Simulation summary

Within r2SCAN meta-GGA, mercury zinc telluride (HgZn$_{3}$Te$_{4}$) [P3m1, no. 156] (+3% biaxial strain in the (11-20) plane, other dimensions held) is found to have a calculated smallest direct gap of 0.486 eV.